Simulation summary

Nb1 O5 P1 [#62] was studied in r²SCAN, where its number of electrons in occupied 4d states per Nb atom equals 2.5, its normalized first moment of the occupied Nb 4d projected density of states about the VBM equals -3.71 eV, its number of electrons in occupied 3p states per P atom equals 1.0, its normalized first moment of the occupied P 3p projected density of states about the VBM equals -5.26 eV, its number of electrons in occupied 2p states per O atom equals 4.9 and its normalized first moment of the occupied O 2p projected density of states about the VBM equals -2.66 eV.